Ga₂AlNP₂ (space group P3m1, no. 156), In atom occupying an Al lattice site (In_Al) (next to 1 N), with 25% indium / BEEF-vdW / calculated E_LUMO − E_HOMO 0.000 eV
Al₄N₃P (space group Pm, no. 6), neutral N vacancy defect (Vac_N) (site 2 of 3), supercell of 32 atoms / r²SCAN+D3(BJ)-ATM / calculated E_LUMO − E_HOMO 0.093 eV
GeSi₂ (space group P3̄m1, no. 164), P atom occupying a Ge lattice site (P_Ge) (next to 4 Ge), site fraction 1/16 / WC / calculated E_LUMO − E_HOMO 0.000 eV
Mo₃Zn₂N (space group P4₁32, no. 213), P atom occupying a N lattice site (P_N), site fraction 1/4 / DFT-r2SCAN / calculated E_LUMO − E_HOMO 0.000 eV
CdHg₅Se₂Te₄ (space group Cm, no. 8), neutral Te vacancy defect (Vac_Te) (site 1 of 4), supercell of 36 atoms / rMS-RPBEl / calculated E_LUMO − E_HOMO 0.147 eV
BeZn₃Se₄ (space group R3m, no. 160), Sb atom occupying a Se lattice site (Sb_Se) (site 4 of 4), site fraction 1/16 / DFT-HSE06 / calculated E_LUMO − E_HOMO 0.000 eV
Ga₂Al₅As₄Sb₃ (space group R3m, no. 160) / DFT-PBEsol (remark: doubtful: it relaxed to a cell whose proportions differ from the given one's by over 8%) / calculated E_LUMO − E_HOMO 0.000 eV
R-phase BiFeO₃, Si atom occupying a Fe lattice site (Si_Fe), site fraction 1/6 / HISS / calculated E_LUMO − E_HOMO 2.489 eV / total spin moment ms of the cell 4 μ_B / maximum spin magnetic moment on a single atom 4.196 μ_B